| Formula | Symmetry | Theory | Result |
|---|---|---|---|
| AgBa | Pnma | DFT-r2SCAN | r.m.s. amplitude of vibration of barium parallel to the a axis at 298 K 0.141 Å; u_rms(Ba) along b at 298 K 0.141 Å; rms displacement of Ba along c at 298 K 0.142 Å; r.m.s. amplitude of vibration of silver parallel to the a axis at 298 K 0.150 Å; u_rms(Ag) along b at 298 K 0.140 Å; rms displacement of Ag along c at 298 K 0.156 Å |
| Ru2CaBa3O9 | P-3m1 | DFT-r2SCAN | rms displacement of Ba along c at 298 K 0.083 Å; 298 K rms displacement ⟨u_⊥c²⟩^(1/2) of barium atoms 0.080 Å; rms displacement of Ca along c at 298 K 0.064 Å; 298 K rms displacement ⟨u_⊥c²⟩^(1/2) of calcium atoms 0.065 Å; rms displacement of Ru along c at 298 K 0.054 Å; 298 K rms displacement ⟨u_⊥c²⟩^(1/2) of ruthenium atoms 0.054 Å |